Simulation summary

## rhombohedral PdRh2MgSc4 in R-3m, No. 166
r2SCAN results
B_0: 110 GPa

## tetragonal Sn3PdCa in I4mm, No. 107
r2SCAN results
heat of formation: -0.5 eV atom⁻¹